amorphous mixed oxide of indium, gallium and zinc in the atomic proportions 3:2:1, O atom (bonded to 1 In, 1 Ga and 2 Zn; to 1 Ga and 2 Zn without the defect; 3.30 Å from the defect) at interstitial H (charge -1; as a hydroxyl; nearest metals Ga at 2.4 Å, Ga at 2.5 Å, Zn at 2.5 Å, In at 2.7 Å and In at 2.7 Å) by r²SCAN (remark: such values missed their lab check; a learned potential made the glass; it may ionize in a larger cell; metals trap two of the electrons, and in HSE06 such forms are almost never as stable as charge +1) -> ¹⁷O quadrupolar coupling constant C_Q 2.60 MHz, quadrupolar asymmetry 0.23
amorphous InGaZnO4 generated with a cooling rate of 3 K/ps, O atom (bonded to 1 In, 2 Ga and 1 Zn; 2.48 Å from the defect) at an O vacancy (charge +2; the missing O was bonded to 1 Ga and 2 Zn; nearest metals Zn at 2.1 Å, Ga at 2.1 Å, Zn at 2.9 Å, In at 2.9 Å and Ga at 3.1 Å) by LAK on r2SCAN geometries (remark: such values missed their lab check; a learned potential made the glass; includes a lasting rearrangement of the glass) -> ¹⁷O quadrupolar coupling constant C_Q 3.53 MHz